Simulation summary

180°-twisted (antiparallel) PtS₂ bilayer whose stacking slides from AbC AcB to AbC BaC, out-of-plane pressure of 1 GPa, stacking labeled bottom to top, anions in uppercase by r²SCAN+rVV10 (remark: this method missed its lab check) => shear soliton width (Frenkel-Kontorova model) 2.79 nm
amorphous InGaZnO₄ quenched at 270 K/ps, O atom (bonded to 2 In, 1 Ga and 1 Zn; 2.70 Å from the defect) at interstitial H (charge -1; as H on metal; nearest metals Zn at 1.7 Å, In at 1.8 Å, Ga at 3.0 Å, Zn at 3.0 Å and Ga at 3.5 Å) by r²SCAN (remark: not checked against measurements; a learned potential made the glass; usually not the lowest form at this charge; without the cell's charged background, about 0.2 eV higher per unit of positive charge; with the core hole its sign may differ) => O 1s binding energy shift without final-state effects, relative to the O average in the defect-free film 0.37 eV, initial-state O 1s core-level shift (CLS) from the same atom's binding energy in the pristine structure -0.18 eV